DFT results

Within DFT (PBE), monoclinic InGaO3 in #8 (strained +0.75% in shear between [010] and [100]) is found to have a strain energy of 0.060 meV atom⁻¹ and a shearing stress of 0.237 GPa.

Within GFN1-xTB (tight binding), monoclinic SnGeSi4N8 in #6 (+1% biaxial (001) strain at constant perpendicular cell length) is found to have a strain energy of 2.506 meV atom⁻¹ and a half-trace of the in-plane stress tensor (compression negative) of 3.369 GPa.

trigonal FeNiO2 in #156 (-3.6% biaxial (0001) strain at constant perpendicular cell length) was studied in SevenNet-0 (machine-learned potential), where its strain energy equals 21.19 meV atom⁻¹ and its half-trace of the in-plane stress tensor (compression negative) equals -8.670 GPa.

Within PET-OMat-S (machine-learned potential), tetragonal CdMg4O5 in #119 (-2.4% biaxial (001) strain at constant perpendicular cell length) is found to have a strain energy of 11.36 meV atom⁻¹ and a half-trace of the in-plane stress tensor (compression negative) of -6.064 GPa.

Within PET-MAD-S 1.6 (machine-learned potential), Ti2VMoN4 in Cm (+3.6% biaxial strain in the (010) plane) is found to have a strain energy of 29.38 meV atom⁻¹ and a half-trace of the in-plane stress tensor (compression negative) of 13.12 GPa.

Within rigid-ion Morse (force field), monoclinic ZrTi3O8 in #8 (biaxial ε∥ = +3%, (010) plane) is found to have a strain energy of 21.40 meV atom⁻¹ and a half-trace of the in-plane stress tensor (compression negative) of 8.519 GPa.

rhombohedral Cs4HgCdTe2 in #166 (biaxial ε∥ = +2%, (0001) plane) was studied in PET-OMAD-S (machine-learned potential), where its strain energy equals 3.439 meV atom⁻¹ and its half-trace of the in-plane stress tensor (compression negative) equals 0.658 GPa.

Within PET-OMAD-S (machine-learned potential), face-centered cubic silver (+2.4% strain applied along the [110] axis) is found to have a strain energy of 2.793 meV atom⁻¹ and a σ_uniaxial (tensile > 0) of 2.171 GPa.